We ran DFT (PBEsol) on the Zr-Ni-Zn compound ZrNi₄Zn (space group F4̄3m, #216) and found that its D(E) averaged from about 0.4 eV below to about 0.4 eV above E_F is 0.684 states/eV per atom.
We ran AM05 on a neutral rhodium monovacancy (V_Rh) in Rh-Al compound RhAl₅ (space group Amm2, #38) (periodic cell with 36 atoms) and found that its D(E) averaged from about 0.4 eV below to about 0.4 eV above E_F is 0.411 states/eV per atom.
When a neutral titanium monovacancy (V_Ti) (site 2 of 3) in titanium indium aluminum carbide Ti₆InAlC₂ (space group P4/mmm, #123) (periodic cell with 30 atoms) is calculated with DFT (PBEsol) (remark: doubtful: the average over energy may be far from the value at the Fermi level itself, and can even change the other way), the D(E) averaged from about 0.4 eV below to about 0.4 eV above E_F is 0.650 states/eV per atom.
When Ni₈GeSi₇ (space group Pm, #6) is calculated with DFT (PBEsol), the D(E) averaged from about 0.4 eV below to about 0.4 eV above E_F is 0.290 states/eV per atom.
We ran LDA (VWN) on Zr₄Nb₂C₃N₃ (space group P3̄m1, #164) and found that its D(E) averaged from about 0.4 eV below to about 0.4 eV above E_F is 0.297 states/eV per atom.
We ran DFT (PBE) on a neutral Co-on-Si antisite in fluorite-type CoSi2 (space group Fm-3m) (24-atom cell) and found that its D(E) averaged from about 0.4 eV below to about 0.4 eV above E_F is 0.426 states/eV per atom, its spin polarisation in the vicinity of the Fermi level is -0.78 %, its total spin moment per cell is 1.075 μB and its highest spin moment of any atom is 0.876 μB.
When a neutral yttrium monovacancy (V_Y) in alpha-yttrium trialuminide (periodic cell with 24 atoms) is calculated with DFT (PBEsol), the D(E) averaged from about 0.4 eV below to about 0.4 eV above E_F is 0.421 states/eV per atom.
We ran r2SCAN meta-GGA on the molybdenum tin oxide MoSn₃O₈ (space group Cmmm, #65) and found that its D(E) averaged from about 0.4 eV below to about 0.4 eV above E_F is 0.115 states/eV per atom, its spin polarisation in the vicinity of the Fermi level is 82.23 % and its highest spin moment of any atom is 1.019 μB.
We ran r2SCAN meta-GGA on gallium at the germanium position (Ga_Ge) in GST124 (GeSb₂Te₄) (space group R3̄m, #166) (1 out of 4) and found that its D(E) averaged from about 0.4 eV below to about 0.4 eV above E_F is 0.452 states/eV per atom.
When VTaSe4 (space group P-6m2) is calculated with DFT-LDA, the D(E) averaged from about 0.4 eV below to about 0.4 eV above E_F is 0.665 states/eV per atom, the spin polarisation in the vicinity of the Fermi level is -8.41 % and the highest spin moment of any atom is 0.633 μB.
We ran GFN1-xTB (tight binding) on the tungsten tin molybdenum sulfide W₂SnMoS₈ (space group Pmm2, #25) and found that its D(E) averaged from about 0.4 eV below to about 0.4 eV above E_F is 0.194 states/eV per atom.
When Cu substituting for Ni (6-fold site) in LaNiZn (space group P31m) (1 in 9) is calculated with AM05, the D(E) averaged from about 0.4 eV below to about 0.4 eV above E_F is 0.680 states/eV per atom.
We ran DFT (PBE) on neutral antisite silicon on the ruthenium sublattice (Si_Ru) in CsCl-type ruthenium monosilicide (space group Pm3̄m, #221) (periodic cell with 32 atoms) (remark: doubtful) and found that its D(E) averaged from about 0.4 eV below to about 0.4 eV above E_F is 0.267 states/eV per atom.
When hcp iridium (space group P6₃/mmc, #194) is calculated with r2SCAN meta-GGA, the D(E) averaged from about 0.4 eV below to about 0.4 eV above E_F is 1.186 states/eV per atom.
When the Mo-Co-Al compound MoCoAl₂ (space group P4/mmm, #123) is calculated with DFT (PBE), the D(E) averaged from about 0.4 eV below to about 0.4 eV above E_F is 0.637 states/eV per atom.
We ran r2SCAN meta-GGA on gallium at the germanium position (Ga_Ge) (next to 2 Ge and 2 Si) in Ge₂Si₄C (space group Cm, #8) (with 8.33% gallium) and found that its D(E) averaged from about 0.4 eV below to about 0.4 eV above E_F is 0.063 states/eV per atom.